Calculated properties

When an In atom (bonded to 6 O; 3.63 Å from the defect) at interstitial H (charge -1; as a hydroxyl; nearest metals Zn at 2.3 Å, Ga at 2.3 Å, In at 2.5 Å, Ga at 2.8 Å and In at 2.8 Å) in amorphous InGaZnO4 (cooled at 3 K/ps) is calculated with r²SCAN (remark: such values missed their lab check, which had only other elements; a learned potential made the glass; it may ionize in a larger cell; metals trap two of the electrons, and in HSE06 such forms are almost never as stable as charge +1), the ¹¹⁵In quadrupole coupling C_Q (eQV_zz/h) is -233 MHz and the electric-field-gradient (EFG) asymmetry η is 0.24.
When an In atom (bonded to 5 O; 2.86 Å from the defect) at interstitial H (charge +1; as a hydroxyl; nearest metals In at 2.4 Å, In at 2.6 Å, In at 2.8 Å, In at 2.9 Å and In at 3.4 Å) in amorphous In-Ga-Zn oxide (In:Ga:Zn = 3:1:2) is calculated with r²SCAN (remark: such values missed their lab check, which had only other elements; a learned potential made the glass; the sign means little, as η is near 1), the ¹¹⁵In quadrupole coupling C_Q (eQV_zz/h) is 118 MHz and the electric-field-gradient (EFG) asymmetry η is 0.98.
When an In atom (bonded to 5 O; to 6 O without the defect; 2.55 Å from the defect) at an O vacancy (charge +2; the missing O was bonded to 4 In; nearest metals In at 2.0 Å, In at 2.4 Å, In at 2.5 Å, In at 2.7 Å and In at 3.2 Å) in amorphous In2O3 is calculated with HSE06 on r2SCAN geometries (remark: such values missed their lab check, which had only other elements; a learned potential made the glass; includes a lasting rearrangement of the glass), the ¹¹⁵In quadrupole coupling C_Q (eQV_zz/h) is 339 MHz.
When an In atom (bonded to 5 O at 2.03 to 2.22 Å) in amorphous phase of In-Ga-Zn-O with 5:1:3 cation stoichiometry (pristine, quenched model 2) is calculated with HSE06 on r2SCAN geometries (remark: such values missed their lab check, which had only other elements; a learned potential made the glass), the ¹¹⁵In quadrupole coupling C_Q (eQV_zz/h) is -227 MHz.